Within PBE0-D3(BJ), the gas-phase reaction Zr(NMe2)3(OEt) → Zr(NMe2)3(OH) + C2H4 (remark: not checked against measurements) is found to have a reaction enthalpy ΔH_r at T = 298 K of 77.4 kJ/mol and an entropy of reaction at 298 K and 1 bar of 169 J/(mol K).
Within optB88-vdW//PBE0-D3(BJ), the gas-phase reaction SiCl3N(CH3)2 → SiCl3N(CH2)(CH3) + H (remark: not checked against measurements) is found to have a reaction enthalpy Δ_rH at T = 298 K of 381.5 kJ/mol.
the silylation channel of the gas-phase AlH(CH3)2 + Si2Cl6 reaction leading to AlH(SiCl3)(CH3) + SiCl3CH3 was studied in PBE0-D3(BJ)//ωB97X-D3(BJ) (remark: not checked against measurements), where its enthalpy change of the reaction at 298 K equals -31.3 kJ/mol.
the gas-phase reaction Al(CH3)3 + SiH3OH → Al(OSiH3)(CH3)2 + CH4 (second reactant: a molecular model of a lone silanol, in its smallest model; surface modeled: silica) was studied in ωB97M-V//ωB97X-D3(BJ) (remark: not checked against measurements), where its enthalpy change of the reaction at 298 K equals -170.6 kJ/mol, its reaction Gibbs energy Δ_rG at 100 °C and 1 bar equals -166.8 kJ/mol, its reaction Gibbs energy Δ_rG at 200 °C and 1 bar equals -164.8 kJ/mol, its reaction Gibbs energy Δ_rG at 300 °C and 1 bar equals -162.6 kJ/mol and its reaction Gibbs energy Δ_rG at 400 °C and 1 bar equals -160.1 kJ/mol.